Simulation summary

PET-OMat-S (machine-learned potential) gives a neutral vacancy on the Sc sublattice (V(Sc)) in Sc2IrCo3 (space group R-3m, #166) (24-atom cell, from the pure elements) a formation energy of 3.05 eV.
HISS predicts that a (110)-oriented surface of Sc2RuCo (space group P4/mmm, #123) (6.6 Å film) has a work function Φ of 4.09 eV.